First-principles data

When shear displacement of 1/2[1-10] across the (111) slip plane in AlSb (#216) (shuffle plane, 2% in-plane biaxial tension) is calculated with PBEsol on r2SCAN geometries (remark: not checked against measurements), the unstable stacking fault energy (relaxed only along the normal) is 868 mJ/m².
When shear displacement of 1/2[1-10] across the (110) slip plane in MgO (#225) (3% tensile strain normal to the plane, including the work done against the constant normal stress) is calculated with HSE06 on r2SCAN geometries (remark: not checked against measurements), the unstable stacking fault energy (relaxed only along the normal) is 748 mJ/m².
When shear displacement of 1/2[1-10] across the (111) slip plane in Ge (#227) (shuffle set) is calculated with LDA on r2SCAN geometries (remark: not checked against measurements), the unstable stacking fault energy (relaxed only along the normal) is 1249 mJ/m².
We ran PBEsol on r2SCAN geometries on shear displacement of 1/2[1-10] across the (111) slip plane in BP (#216) (shuffle set) (remark: not checked against measurements) and found that its unstable stacking fault energy (relaxed only along the normal) is 3481 mJ/m².